- amorphous indium gallium zinc oxide with an atomic ratio of In:Ga:Zn = 2:1:3, Zn atom (bonded to 4 O at 1.94 to 2.02 Å), no defects, quench #4: LAK on r2SCAN geometries (remark: such values missed their lab check; a learned potential made the glass) QCC C_Q for Zn-67 -7.5 MHz
- a-InZnO (In:Zn = 1:5), Zn atom (bonded to 4 O at 1.95 to 2.03 Å) (the lower in coupling of 2 such), no defects, quench #4: r2SCAN with semicore states (remark: such values missed their lab check; a learned potential made the glass) QCC C_Q for Zn-67 -10.6 MHz